{"formula": "baddeleyite (ZrO2)", "case": "N_O-Ta_Zr pair, charge +1, spin 1/2, on the O site with 3 Zr at a mean 2.09 Å, about C1 symmetry, nucleus: Zr with 6 O at 2.06 to 2.25 Å and 1 N at 2.18 Å, 2.18 Å from the atom with the most spin", "xc": "DD-PBE0 on HSE06 geometries", "remark": "hardly checked against measurements for such a metal; this charge is never the stable one; the isotropic part is numerically unsure by about 3 MHz; the isotropic part lacks core polarization", "isotropic ⁹¹Zr hyperfine coupling a [MHz]": 11.9}